Calculated properties

We ran DFT-r2SCAN on interstitial P at the Σ7 (321)[-111] symmetric tilt grain boundary in bcc W (one P atom per 0.38 nm² of boundary, pulled along its normal at 0 K with the lateral lattice held, 60-site bicrystal 5.5 Å across at its narrowest with boundaries 13 Å apart) and found that its mean lateral stress (at the highest normal stress, tension positive) is 16.8 GPa and its shear stress on the boundary plane (at the highest normal stress) is 0.0 GPa.